First-principles data

crystal; case; method; remark; result
gas-phase ion-pair formation e⁻ + SiH2(py) → SiH2⁻ + pyridine⁺ + e⁻; py: pyridine; PBE0-D3(BJ)//ωB97X-D3(BJ); not checked against measurements; minimum energy thermochemically required for the reaction at 0 K 9.15 eV
one copper atom replacing a host atom in the outermost atomic plane of the stepped (211) face of iridium; -; rev-vdW-DF2; -; "z(Cu) − z(top atoms of clean surface) 0.00 angstrom; off-site displacement of Cu 0.00 angstrom; Cu–Ir nearest-neighbour distance 2.62 angstrom; QTAIM charge of Cu 0.23 e; maximum atomic displacement d_max in the host 0.05 angstrom"
Mo(cyclo-CCHCHCHCHCH)* → Mo* + cyclo-CCHCHCHCHCH* on Mo(321); -; optB88-vdW//rev-vdW-DF2; this method puts whole depositions too far uphill; reaction energy relative to isolated adsorbed species, without coadsorbate interactions 0.35 eV
gas-phase DEA pathway of Co(CO)(NO)(PH₃) with Co(CO)(PH₃)⁻ as the ionic fragment and NO as the neutral fragment; -; CCSD(T)//ωB97X-D3(BJ); "not checked against measurements; some of this molecule's thresholds have a large triples correction; a ground state's spin is unsure; a structure keeps a stray imaginary mode"; minimum energy thermochemically required for the reaction at 0 K 1.85 eV